Relaxed structures from a DFT study of interstitial O near the interface of orthorhombic HfO2(100) on amorphous SiO2

They can include metastable forms and reference structures, such as a clean host or a free molecule. Learned potentials proposed many of the starting structures, and made any amorphous part.

A periodic cell (Hf50O175Si37), relaxed in r2SCAN:
262
Lattice="11.2608 0 0 0.0512 11.2991 0 0 0 25.829" pbc="T T T"
O 9.606 7.996 0.013
O 6.675 1.096 0.114
O 2.849 6.028 0.133
O 11.118 10.238 0.059
O 4.908 7.641 0.174
O 9.241 1.908 0.309
O 0.307 6.787 0.335
O 7.199 8.851 0.283
O 4.827 4.139 0.408
O 2.408 10.922 0.367
Hf 2.374 1.839 0.947
Hf 9.06 4.128 0.946
Hf 1.07 4.973 0.942
Hf 3.496 9.286 1.001
Hf 11.187 8.595 1.224
Hf 6.773 10.716 1.23
Hf 5.842 2.784 1.336
Hf 4.58 5.878 1.262
Hf 8.164 7.39 1.412
Hf 10.378 0.604 1.46
O 4.201 1.57 1.775
O 10.857 3.721 1.841
O 8.704 10.702 1.768
O 6.513 6.206 1.863
O 1.804 8.461 1.871
O 5.262 10.04 2.329
O 0.926 1.066 2.447
O 7.635 3.338 2.395
O 1.998 3.375 2.431
O 4.076 7.843 2.549
O 3.165 5.543 2.619
O 8.828 5.586 2.568
O 9.829 7.908 2.571
O 6.448 1.006 2.713
O 10.921 10.196 2.726
O 0.699 6.127 2.929
O 5.267 3.943 3.028
O 9.755 1.671 3.101
O 7.427 8.617 3.054
O 3.007 10.662 3.054
Hf 4.578 0.503 3.603
Hf 0.26 2.832 3.602
Hf 6.994 5.086 3.627
Hf 2.364 7.286 3.59
Hf 5.506 8.516 3.817
Hf 9.155 9.639 3.812
Hf 7.909 1.86 3.992
Hf 3.41 4.059 4
Hf 10.252 6.258 4.01
Hf 1.239 10.82 3.975
O 3.459 1.956 4.436
O 5.605 6.37 4.369
O 10.292 4.203 4.516
O 1.219 8.738 4.489
O 8.11 11.193 4.54
O 0.499 1.267 5.014
O 9.605 7.992 5.048
O 5.189 10.28 4.992
O 7.258 3.583 5.06
O 2.728 5.809 5.098
O 1.66 3.531 5.21
O 8.416 5.783 5.19
O 3.861 8.079 5.171
O 6.092 1.392 5.276
O 10.64 10.315 5.299
O 6.586 8.137 5.604
O 4.591 4.231 5.743
O 0.187 6.473 5.731
O 2.496 11.038 5.703
O 9.111 2.036 5.768
O 7.57 9.189 5.788
Hf 4.559 6.335 6.232
Hf 2.308 1.79 6.255
Hf 9.081 4.054 6.285
Hf 0.09 8.577 6.263
Hf 6.831 11.082 6.321
Hf 10.326 0.64 6.613
Hf 8.151 7.283 6.646
Hf 3.684 9.641 6.579
Hf 5.821 2.941 6.67
Hf 1.378 5.103 6.651
O 6.395 6.041 7.098
O 1.942 8.525 7.121
O 4.119 1.721 7.174
O 10.911 3.944 7.165
O 8.639 10.906 7.245
O 0.852 1.122 7.578
O 5.452 10.212 7.608
O 7.629 3.428 7.727
O 3.17 5.646 7.677
O 9.91 7.927 7.665
O 8.787 5.652 7.838
O 4.305 7.944 7.802
O 11.001 10.174 7.812
O 2.006 3.372 7.92
O 6.495 1.199 7.954
O 7.514 8.451 8.348
O 9.765 1.762 8.443
O 0.792 6.229 8.353
O 3.099 10.754 8.365
O 5.239 3.902 8.466
Hf 2.528 7.406 8.849
Hf 4.721 0.651 8.947
Hf 0.203 2.879 8.938
Hf 6.924 5.182 8.921
Hf 9.201 9.698 8.858
Hf 1.238 10.778 9.124
Hf 10.209 6.404 9.198
Hf 7.925 1.924 9.348
Hf 3.412 4.03 9.35
Hf 5.702 8.666 9.271
O 1.218 8.717 9.641
O 5.669 6.565 9.671
O 10.296 4.333 9.831
O 3.52 1.945 9.981
O 8.243 11.213 9.96
O 0.652 1.216 10.086
O 2.725 5.824 10.247
O 9.575 8.145 10.237
O 5.158 10.433 10.22
O 10.677 10.345 10.333
O 7.284 3.695 10.41
O 8.392 5.953 10.385
O 3.881 8.173 10.499
O 6.163 1.451 10.603
O 1.609 3.531 10.617
O 11.273 6.545 11.027
O 6.976 8.913 10.954
O 4.636 4.291 11.059
O 2.259 10.801 11.102
O 9.12 2.198 11.154
Hf 4.45 6.387 11.426
Hf 0.147 8.646 11.424
Hf 2.172 1.542 11.498
Hf 9.021 4.264 11.488
Hf 6.723 10.924 11.644
Hf 9.956 0.402 11.661
Hf 1.246 5.257 11.85
Hf 8.223 7.538 11.831
Hf 5.898 3.037 12.098
O 6.371 6.337 12.139
O 1.838 8.201 12.284
Hf 3.355 9.474 12.287
O 10.826 3.983 12.505
O 0.292 1.474 12.596
O 8.452 11.024 12.576
O 3.027 5.784 12.825
O 3.48 0.982 12.932
O 9.891 8.154 12.872
O 10.989 10.286 12.914
O 8.771 5.786 12.974
O 6.098 1.253 13.111
O 4.614 7.723 13.143
O 5.188 10.341 13.054
O 1.907 3.266 13.245
O 7.465 3.781 13.21
Si 0.293 2.863 13.399
O 7.29 8.241 13.538
O 4.547 3.394 13.583
Si 6.096 7.202 13.554
Si 4.798 0.496 13.757
O 0.816 5.835 13.774
Si 10.337 9.255 14.002
Si 7.808 5.13 14.13
O 2.738 9.845 14.162
Si 2.298 6.101 14.316
Si 3.167 3.484 14.374
O 6.47 5.981 14.601
O 0.343 8.695 14.82
O 11.007 2.68 14.859
O 9.205 9.598 15.107
O 2.897 4.859 15.172
O 2.578 7.418 15.183
Si 1.917 8.903 15.167
O 4.759 0.656 15.386
O 2.838 2.314 15.453
O 8.695 4.958 15.464
O 0.395 0.282 15.95
Si 11.037 1.75 16.178
Si 4.082 1.802 16.347
O 9.497 7.339 16.416
O 5.017 3.138 16.511
O 9.484 1.543 16.579
Si 9.205 8.931 16.599
Si 9.397 5.754 16.7
O 1.838 9.51 16.689
O 10.793 5 17.036
Si 0.596 10.449 17.128
O 0.559 2.61 17.302
O 7.464 3.07 17.26
O 7.777 9.141 17.392
O 10.447 9.649 17.379
Si 6.007 3.573 17.712
Si 8.653 2.156 17.817
O 3.662 1.372 17.86
Si 11.048 3.79 18.1
O 6.067 5.148 18.112
O 8.611 5.554 18.082
O 0.921 11.287 18.479
O 7.998 0.945 18.648
O 9.688 3.08 18.669
Si 7.062 8.899 18.857
O 5.543 2.743 19.02
Si 7.31 5.793 18.97
O 5.448 9.059 19.144
Si 4.235 1.845 19.324
O 0.663 4.297 19.331
O 7.283 7.364 19.256
O 1.254 6.883 19.664
Si 8.41 0.078 19.943
O 7.79 9.915 19.883
Si 0.33 10.934 19.941
O 10.042 11.272 20.015
O 4.695 0.543 20.138
O 0.529 9.354 20.069
O 3.272 2.664 20.363
O 7.45 5.049 20.39
Si 1.133 5.422 20.357
O 3.07 8.708 20.377
Si 1.535 8.216 20.549
Si 4.679 8.774 20.567
O 2.593 5.095 20.934
O 0.99 0.468 21.111
O 7.947 0.876 21.243
O 5.054 4.375 21.158
O 5.195 7.419 21.297
Si 3.551 3.906 21.407
O 0.132 5.52 21.633
Si 4.67 0.165 21.717
Si 6.557 4.611 21.66
O 5.054 9.896 21.682
O 1.07 7.92 22.079
O 7.184 3.25 22.234
O 3.243 0.41 22.374
Si 7.215 1.658 22.412
Si 1.673 0.67 22.544
O 5.727 1.049 22.559
O 6.478 5.755 22.808
Si 0.42 6.61 22.804
Si 5.452 7.011 22.848
O 3.391 3.666 23.01
O 1.393 2.153 23.133
O 4.054 6.69 23.582
O 1.176 10.902 23.65
O 10.329 6.785 23.664
O 6.173 8.201 23.707
O 8.09 1.413 23.758
O 1.579 6.175 23.83
Si 2.515 2.857 24.115
Si 2.794 6.943 24.599
O 3.305 1.742 24.954
O 2.619 8.476 25.089
Si 7.889 1.939 25.246
Si 5.851 8.679 25.2
Si 1.089 11.085 25.236
Si 10.12 6.452 25.253
O 1.863 3.584 25.473
O 10.616 4.798 25.491
O 7.398 3.438 25.596
O 5.168 10.105 25.551
O 0.547 1.251 25.765
O 8.575 5.903 25.806

A periodic cell (Hf50O175Si37), relaxed in r2SCAN:
262
Lattice="11.2608 0 0 0.0512 11.2991 0 0 0 25.829" pbc="T T T"
O 11.14 10.216 0.018
O 6.689 1.075 0.118
O 2.868 6.011 0.112
O 4.931 7.638 0.187
O 7.229 8.846 0.247
O 9.256 1.897 0.274
O 0.338 6.767 0.295
O 4.845 4.132 0.385
O 2.427 10.905 0.362
Hf 2.384 1.823 0.925
Hf 9.07 4.108 0.918
Hf 1.093 4.965 0.944
Hf 3.532 9.28 1.045
Hf 4.604 5.867 1.249
Hf 11.232 8.569 1.175
Hf 6.786 10.687 1.232
Hf 5.861 2.783 1.32
Hf 10.406 0.604 1.411
Hf 8.178 7.375 1.376
O 8.734 10.698 1.728
O 4.206 1.593 1.767
O 10.858 3.67 1.81
O 6.549 6.163 1.829
O 1.844 8.409 1.852
O 0.927 1.073 2.424
O 7.657 3.31 2.389
O 1.994 3.366 2.418
O 5.298 10.04 2.371
O 8.854 5.575 2.54
O 9.867 7.896 2.537
O 3.168 5.545 2.584
O 4.145 7.856 2.606
O 6.444 1.005 2.7
O 10.974 10.184 2.651
O 0.696 6.099 2.908
O 5.276 3.993 2.997
O 7.455 8.613 2.979
O 3 10.657 2.997
O 9.745 1.606 3.097
Hf 4.577 0.489 3.58
Hf 0.233 2.821 3.589
Hf 7.039 5.084 3.595
Hf 2.405 7.296 3.579
Hf 9.213 9.658 3.688
Hf 3.396 4.016 3.935
Hf 5.603 8.557 3.938
Hf 1.244 10.828 3.949
Hf 7.896 1.799 3.993
Hf 10.252 6.277 3.987
O 3.451 1.927 4.424
O 5.788 6.485 4.417
O 1.2 8.738 4.447
O 10.284 4.214 4.484
O 8.037 11.046 4.502
O 0.495 1.267 4.993
O 7.252 3.56 5.022
O 2.727 5.749 5.025
O 9.504 8.075 5.034
O 5.019 10.294 4.998
O 1.657 3.504 5.189
O 8.426 5.811 5.171
O 3.849 8.021 5.191
O 10.639 10.348 5.223
O 6.134 1.293 5.295
O 9.095 2.025 5.734
O 4.62 4.2 5.671
O 0.164 6.502 5.687
O 6.899 8.782 5.677
O 2.446 11.015 5.704
Hf 4.557 6.237 6.142
Hf 11.299 8.612 6.213
Hf 2.304 1.776 6.256
Hf 9.046 4.08 6.261
Hf 6.791 10.847 6.264
Hf 10.302 0.649 6.576
Hf 5.845 2.877 6.634
Hf 1.354 5.084 6.563
Hf 8.063 7.401 6.574
Hf 3.599 9.624 6.627
O 6.421 6.101 7.023
O 4.117 1.789 7.148
O 10.883 3.923 7.096
O 1.861 8.447 7.074
O 8.614 10.802 7.154
O 4.868 7.863 7.549
O 0.8 1.188 7.552
O 3.098 5.789 7.616
O 9.858 7.944 7.625
O 5.344 10.296 7.616
O 7.606 3.441 7.694
O 8.729 5.676 7.817
O 10.992 10.198 7.778
O 6.494 1.195 7.947
O 2.007 3.44 7.908
O 0.624 6.128 8.279
O 3.013 10.934 8.307
O 9.738 1.761 8.408
O 5.215 3.993 8.395
O 7.514 8.533 8.364
O 3.871 8.399 8.464
Hf 4.711 0.672 8.902
Hf 0.182 2.939 8.891
Hf 6.876 5.231 8.885
Hf 2.137 7.265 8.883
Hf 9.18 9.737 8.859
Hf 1.193 10.883 9.1
Hf 10.062 6.449 9.187
Hf 7.901 1.948 9.316
Hf 3.439 4.08 9.383
Hf 5.74 8.68 9.44
O 1.224 8.832 9.637
O 5.669 6.606 9.743
O 10.275 4.377 9.806
O 8.223 11.24 9.945
O 3.535 2.011 9.981
O 0.652 1.316 10.067
O 9.563 8.191 10.249
O 5.184 10.523 10.226
O 2.783 5.907 10.277
O 10.662 10.414 10.321
O 7.28 3.744 10.366
O 8.373 5.997 10.399
O 6.185 1.519 10.625
O 1.616 3.61 10.594
O 0.121 6.637 10.899
O 4.18 8.314 11.023
O 7.034 8.968 11.045
O 9.119 2.226 11.11
O 4.654 4.305 11.068
O 2.206 10.883 11.061
Hf 0.129 8.727 11.421
Hf 2.177 1.609 11.474
Hf 9.015 4.269 11.453
Hf 4.493 6.437 11.616
Hf 9.934 0.451 11.659
Hf 6.709 10.986 11.666
Hf 1.211 5.297 11.84
Hf 8.215 7.543 11.912
Hf 5.931 3.068 12.09
O 6.434 6.284 12.235
O 1.807 8.338 12.306
Hf 3.295 9.659 12.331
O 10.839 3.987 12.464
O 0.291 1.49 12.575
O 8.437 11.108 12.597
O 2.94 5.82 12.82
O 3.447 0.846 12.916
O 9.921 8.163 12.882
O 10.956 10.325 12.911
O 8.862 5.752 12.967
O 6.052 1.273 13.11
O 5.226 10.312 13.099
O 1.925 3.253 13.214
O 7.582 3.714 13.195
Si 0.302 2.879 13.374
O 4.537 3.389 13.558
O 4.668 7.407 13.553
Si 6.193 7.032 13.747
O 7.348 8.125 13.664
Si 4.793 0.471 13.779
O 0.768 5.838 13.777
Si 10.339 9.284 14.01
Si 7.995 5.021 14.154
Si 2.25 6.115 14.336
O 2.781 9.838 14.276
Si 3.166 3.491 14.361
O 6.674 5.8 14.721
O 11.043 2.706 14.841
O 0.338 8.764 14.848
O 9.186 9.614 15.094
O 2.875 4.858 15.154
Si 1.909 8.91 15.239
O 2.472 7.392 15.268
O 4.761 0.66 15.4
O 2.845 2.315 15.434
O 8.946 4.862 15.445
O 0.393 0.295 15.939
Si 11.063 1.775 16.16
Si 4.08 1.813 16.348
O 9.514 7.34 16.389
O 9.505 1.592 16.546
O 5.023 3.143 16.507
Si 9.185 8.928 16.578
Si 9.485 5.755 16.702
O 1.799 9.517 16.761
O 10.894 5.082 17.139
Si 0.55 10.473 17.136
O 0.594 2.638 17.274
O 7.477 3.073 17.264
O 7.75 9.115 17.358
O 10.399 9.675 17.376
Si 6.017 3.572 17.709
Si 8.691 2.18 17.805
O 3.645 1.394 17.859
O 8.607 5.546 18.025
Si 11.11 3.8 18.119
O 6.069 5.144 18.118
O 0.773 0.055 18.472
O 8.082 0.94 18.627
O 9.728 3.104 18.654
Si 7.055 8.884 18.831
Si 7.332 5.788 18.948
O 5.556 2.731 19.011
O 5.443 9.028 19.123
O 7.31 7.357 19.247
Si 4.239 1.849 19.32
O 0.74 4.237 19.368
O 1.283 6.858 19.649
O 7.769 9.919 19.845
Si 8.414 0.067 19.937
Si 0.321 10.928 19.945
O 0.579 9.35 19.987
O 4.694 0.533 20.113
O 10.031 11.205 20.126
O 3.296 2.669 20.373
O 7.486 5.043 20.371
Si 1.184 5.404 20.36
O 3.087 8.695 20.387
Si 1.548 8.205 20.518
Si 4.694 8.764 20.559
O 2.65 5.114 20.946
O 1.015 0.455 21.096
O 7.908 0.888 21.205
O 5.098 4.36 21.165
O 5.214 7.413 21.291
Si 3.59 3.909 21.415
O 0.171 5.502 21.625
Si 4.686 0.163 21.693
Si 6.601 4.617 21.652
O 5.088 9.897 21.658
O 1.039 7.935 22.039
O 7.23 3.262 22.241
O 3.262 0.391 22.36
Si 7.214 1.667 22.395
Si 1.696 0.659 22.528
O 5.718 1.078 22.537
O 6.518 5.768 22.794
Si 0.435 6.614 22.78
Si 5.474 7.01 22.84
O 3.416 3.666 23.015
O 1.418 2.143 23.117
O 4.086 6.681 23.587
O 10.34 6.759 23.639
O 1.206 10.883 23.626
O 8.082 1.385 23.74
O 6.174 8.214 23.698
O 1.606 6.206 23.799
Si 2.535 2.845 24.105
Si 2.818 6.947 24.594
O 3.321 1.722 24.939
O 2.652 8.476 25.098
Si 7.891 1.914 25.229
Si 10.138 6.426 25.227
Si 5.861 8.676 25.196
Si 1.123 11.057 25.212
O 1.881 3.567 25.468
O 10.636 4.78 25.483
O 7.402 3.415 25.581
O 5.185 10.099 25.581
O 0.568 1.228 25.73
O 8.59 5.88 25.77
O 9.633 7.972 25.819

A periodic cell (Hf50O175Si37), relaxed in r2SCAN:
262
Lattice="11.2608 0 0 0.0512 11.2991 0 0 0 25.829" pbc="T T T"
O 6.703 1.111 0.134
O 2.887 6.03 0.149
O 4.926 7.665 0.217
O 9.276 1.912 0.297
O 0.362 6.769 0.306
O 7.237 8.853 0.294
O 4.824 4.13 0.424
O 2.442 10.917 0.392
Hf 9.113 4.127 0.932
Hf 1.117 4.971 0.948
Hf 2.43 1.835 0.953
Hf 11.292 8.596 1.133
Hf 3.554 9.299 1.097
Hf 6.824 10.731 1.242
Hf 5.879 2.814 1.348
Hf 4.617 5.885 1.273
Hf 10.433 0.618 1.446
Hf 8.214 7.354 1.37
O 8.757 10.649 1.738
O 4.266 1.561 1.778
O 10.913 3.735 1.826
O 6.57 6.123 1.799
O 1.872 8.411 1.89
O 0.968 1.087 2.446
O 2.06 3.376 2.44
O 7.68 3.387 2.396
O 5.412 10.046 2.447
O 8.893 5.598 2.548
O 9.963 7.883 2.518
O 4.18 7.887 2.645
O 11.032 10.192 2.637
O 3.247 5.556 2.662
O 6.537 1.038 2.752
O 0.757 6.08 2.948
O 9.791 1.753 3.041
O 3.065 10.658 3.017
O 5.312 3.961 3.051
O 7.519 8.372 3.053
Hf 4.645 0.497 3.61
Hf 0.29 2.851 3.593
Hf 7.037 5.156 3.619
Hf 2.446 7.285 3.616
Hf 9.296 9.515 3.661
Hf 7.939 2.005 3.977
Hf 3.446 4.043 4.023
Hf 10.3 6.254 4.004
Hf 5.65 8.548 3.994
Hf 1.28 10.808 3.968
O 8.648 0.107 4.38
O 3.531 1.936 4.473
O 10.305 4.227 4.508
O 5.74 6.457 4.455
O 1.256 8.705 4.489
O 7.666 10.399 4.563
O 0.496 1.263 4.979
O 7.237 3.633 5.067
O 2.744 5.785 5.119
O 9.529 8.041 5.067
O 5 10.335 5.082
O 1.681 3.508 5.219
O 8.432 5.821 5.187
O 3.898 8.042 5.234
O 6.306 1.262 5.333
O 10.754 10.268 5.255
O 0.176 6.479 5.734
O 2.427 11.018 5.726
O 9.164 2.123 5.756
O 4.634 4.22 5.755
O 6.713 8.637 5.823
Hf 2.291 1.764 6.27
Hf 9.07 4.107 6.297
Hf 4.551 6.32 6.275
Hf 0.078 8.566 6.27
Hf 6.73 10.818 6.41
Hf 10.283 0.612 6.52
Hf 8.06 7.37 6.604
Hf 3.609 9.618 6.614
Hf 5.833 2.852 6.659
Hf 1.368 5.09 6.656
O 6.388 6.13 7.113
O 1.908 8.495 7.137
O 8.617 10.758 7.103
O 4.123 1.679 7.168
O 10.895 3.972 7.174
O 0.784 1.124 7.547
O 9.852 7.914 7.64
O 7.604 3.403 7.713
O 3.147 5.615 7.696
O 5.335 10.173 7.725
O 8.729 5.659 7.837
O 4.256 7.914 7.848
O 10.97 10.163 7.798
O 1.985 3.339 7.917
O 6.479 1.115 7.983
O 9.716 1.706 8.41
O 5.229 3.882 8.443
O 0.764 6.222 8.351
O 7.483 8.53 8.354
O 3.032 10.782 8.374
Hf 0.159 2.852 8.914
Hf 6.904 5.167 8.91
Hf 2.491 7.381 8.875
Hf 9.184 9.691 8.855
Hf 4.693 0.63 8.982
Hf 1.183 10.781 9.119
Hf 10.165 6.392 9.175
Hf 7.897 1.9 9.338
Hf 3.398 4.012 9.344
Hf 5.661 8.648 9.315
O 1.195 8.719 9.64
O 5.66 6.549 9.683
O 10.256 4.311 9.812
O 8.203 11.187 9.93
O 3.491 1.942 9.983
O 0.612 1.212 10.087
O 9.549 8.136 10.221
O 2.707 5.801 10.254
O 10.648 10.334 10.337
O 5.084 10.414 10.287
O 7.26 3.682 10.407
O 8.367 5.942 10.384
O 3.854 8.145 10.522
O 6.134 1.433 10.615
O 1.577 3.52 10.607
O 11.25 6.534 11.011
O 6.941 8.898 10.976
O 9.1 2.18 11.141
O 4.619 4.27 11.054
O 2.223 10.802 11.108
Hf 4.435 6.361 11.44
Hf 0.13 8.632 11.421
Hf 2.148 1.537 11.5
Hf 8.999 4.25 11.477
Hf 9.949 0.397 11.664
Hf 6.697 10.912 11.66
Hf 1.22 5.245 11.838
Hf 8.206 7.524 11.833
Hf 5.885 3.026 12.102
O 6.357 6.314 12.149
O 1.821 8.203 12.28
Hf 3.346 9.478 12.268
O 10.804 3.971 12.497
O 0.274 1.468 12.604
O 8.438 11.015 12.564
O 2.999 5.773 12.821
O 3.471 0.982 12.927
O 9.873 8.15 12.869
O 10.977 10.281 12.911
O 8.761 5.774 12.966
O 6.085 1.246 13.121
O 5.175 10.332 13.079
O 1.891 3.259 13.243
O 7.459 3.767 13.213
O 4.603 7.701 13.153
Si 0.275 2.862 13.4
O 7.28 8.219 13.547
O 4.534 3.4 13.582
Si 6.084 7.182 13.564
Si 4.781 0.491 13.766
O 0.788 5.83 13.764
Si 10.325 9.252 13.998
Si 7.806 5.119 14.13
O 2.726 9.844 14.146
Si 2.269 6.098 14.308
Si 3.152 3.488 14.371
O 6.465 5.96 14.608
O 0.332 8.694 14.815
O 10.992 2.686 14.862
O 9.199 9.608 15.104
O 2.871 4.86 15.168
O 2.559 7.415 15.171
Si 1.907 8.903 15.152
O 4.75 0.662 15.393
O 2.836 2.322 15.456
O 8.703 4.963 15.46
O 0.4 0.292 15.946
Si 11.04 1.757 16.182
Si 4.086 1.82 16.349
O 9.498 7.35 16.407
O 5.028 3.155 16.503
O 9.491 1.546 16.596
Si 9.21 8.942 16.596
Si 9.406 5.765 16.692
O 1.841 9.512 16.673
O 10.806 5.017 17.027
Si 0.607 10.455 17.12
O 0.569 2.622 17.297
O 7.478 3.093 17.256
O 7.787 9.159 17.395
O 10.457 9.658 17.373
Si 6.02 3.598 17.703
Si 8.663 2.182 17.826
O 3.671 1.396 17.863
Si 11.067 3.81 18.092
O 6.082 5.173 18.108
O 8.625 5.571 18.078
O 0.948 11.287 18.47
O 7.998 0.983 18.667
O 9.705 3.107 18.668
Si 7.08 8.919 18.863
O 5.556 2.774 19.012
Si 7.327 5.814 18.969
O 5.468 9.076 19.153
Si 4.259 1.865 19.321
O 0.702 4.32 19.309
O 7.304 7.384 19.261
O 1.3 6.903 19.657
Si 8.431 0.101 19.944
O 7.809 9.939 19.885
Si 0.351 10.947 19.933
O 10.064 11.291 19.985
O 4.744 0.561 20.118
O 0.545 9.366 20.074
Si 1.186 5.436 20.339
O 3.301 2.67 20.373
O 7.47 5.075 20.392
O 3.094 8.747 20.384
Si 1.564 8.236 20.547
Si 4.702 8.802 20.579
O 2.65 5.11 20.91
O 1.003 0.485 21.105
O 5.096 4.367 21.182
O 7.995 0.893 21.258
O 5.208 7.449 21.319
Si 3.585 3.914 21.413
O 0.195 5.519 21.623
Si 4.708 0.199 21.7
Si 6.595 4.636 21.673
O 5.089 9.928 21.686
O 1.106 7.929 22.075
O 7.248 3.283 22.245
O 3.276 0.455 22.338
Si 7.252 1.688 22.411
Si 1.707 0.693 22.529
O 5.756 1.097 22.54
O 6.505 5.787 22.815
Si 0.472 6.61 22.794
Si 5.474 7.041 22.868
O 3.409 3.682 23.015
O 1.415 2.168 23.13
O 4.088 6.718 23.62
O 10.371 6.767 23.639
O 1.25 10.914 23.638
O 6.182 8.235 23.736
O 8.105 1.421 23.765
O 1.626 6.194 23.831
Si 2.543 2.858 24.117
Si 2.82 6.968 24.631
O 3.329 1.727 24.942
O 2.627 8.491 25.145
Si 10.169 6.43 25.225
Si 5.873 8.696 25.237
Si 1.15 11.09 25.224
Si 7.912 1.946 25.252
O 1.911 3.58 25.483
O 10.669 4.784 25.475
O 7.423 3.445 25.609
O 5.2 10.121 25.628
O 0.596 1.254 25.765
O 8.622 5.873 25.761
O 9.661 7.975 25.814
O 11.153 10.245 25.823
